Calculated properties

Q: What does G0W0@r²SCAN + r²SCAN relaxation energies give for a substitutional Ba impurity at the C site in 4H-SiC (on the 2b site with 4 Si neighbours at a mean 1.88 Å) (remark: the host's gap may be too narrow; not converged with the cell's size; not checked against measurements)?
A: The transition level above valence band (-1/-2) is 2.86 eV.

Q: What does DD-RSH-CAM give for C on O's site in B-Nb2O5 (C2/c) (on the 8f site with 2 Nb neighbours at a mean 1.94 Å)?
A: The transition level above valence band (+1/-2) is 3.95 eV and the transition level below conduction band (+1/-2) is 1.02 eV.

Task: estimate the r2SCAN result for a substitutional P impurity at the O site in MgO (net spin 2 μB at charge +1 and 1 μB at charge 0) (remark: this method missed its lab check).
Answer: transition level above valence band (+1/0) 1.49 eV and transition level below conduction band (+1/0) 4.20 eV

Task: estimate the r²SCAN with HSE06 band edges result for P in an interstitial position in cubic perovskite SrTiO3 (remark: a lower state may be missing; a charge may not be stable; the host's gap is unsure).
Answer: transition level above valence band (+3/-1) 3.21 eV and transition level below conduction band (+3/-1) 0.12 eV

Q: What does r2SCAN give for a substitutional Rh impurity at the Al site in sapphire (Al2O3) (in its lowest form at each charge) (remark: not checked against measurements)?
A: The transition level above valence band (+1/0) is 1.10 eV, the pressure coefficient of the transition level's height above the valence band (+1/0) is 0 meV/GPa and the pressure coefficient of the transition level's depth below the conduction band (+1/0) is 50 meV/GPa.

Q: What does dielectric-dependent range-separated hybrid r²SCAN give for Cu adatom on a freestanding InSe monolayer (remark: the same atoms are lower as another defect; such values missed their lab check)?
A: The transition level above valence band (+1/0) is 2.23 eV, the transition level below conduction band (+1/0) is 0.95 eV, the transition level relative to the vacuum level (+1/0) is -4.72 eV, the transition level above valence band (0/-1) is 2.46 eV, the transition level below conduction band (0/-1) is 0.72 eV and the transition level relative to the vacuum level (0/-1) is -4.49 eV.

Q: What does DD-RSH-CAM give for vanadium (V, which isn't a vacancy) on Zr's site in ZrO2 (Pca21) (remark: less sure for a partly filled d or f shell; a charge may not be stable; the carriers may be the host's own; this method missed its lab check)?
A: The transition level above valence band (-2/-3) is 6.24 eV and the transition level below conduction band (-2/-3) is 0.23 eV.

Task: estimate the r²SCAN with HSE06 band edges result for interstitial Cu in rhombohedral YOF (R-3m) (remark: a lower state may be missing; less sure for a partly filled d or f shell; the host's gap may be too narrow).
Answer: transition level above valence band (+2/+1) 1.63 eV, transition level below conduction band (+2/+1) 5.01 eV, transition level above valence band (+1/-1) 5.34 eV and transition level below conduction band (+1/-1) 1.30 eV

Task: estimate the HSE06 result for a substitutional Ca impurity at the Ga site in monoclinic Ga2O3 (in its lowest form at each charge) (remark: not checked against measurements).
Answer: transition level above valence band (+1/0) 0.46 eV, pressure coefficient of the transition level's height above the valence band (+1/0) -2 meV/GPa and pressure coefficient of the transition level's depth below the conduction band (+1/0) 48 meV/GPa

Q: What does rev-vdW-DF2 give for interstitial hydrogen within the layer of free-standing single-layer 1T-ZrS2 (remark: depends on the cell's size; the same atoms are lower as another defect; one charge is never the lowest in HSE06 (negative U); such values missed their lab check)?
A: The transition level above valence band (0/-1) is 0.48 eV, the transition level below conduction band (0/-1) is 0.65 eV and the transition level relative to the vacuum level (0/-1) is -6.11 eV.

Task: estimate the HSE06 result for a substitutional Ta impurity at the Al site in Al7BN8 (Cm) (an ordered alloy, on the 4b site with 4 N neighbours at a mean 1.90 Å) (remark: spin-orbit coupling matters here, and is left out; less sure for a partly filled d or f shell; a charge may not be stable; the carriers may be the host's own; the host's gap may be too narrow).
Answer: transition level above valence band (-1/-3) 4.91 eV and transition level below conduction band (-1/-3) 0.14 eV

Task: estimate the PBEsol on r²SCAN geometries result for an interstitial Cu atom in organosilicate glass (SiCOH) with one methyl per three Si atoms (mean over cells' lowest sites) (remark: not checked against measurements; the glass is a bond-switching model).
Answer: transition level above valence band (+1/-1) 3.80 eV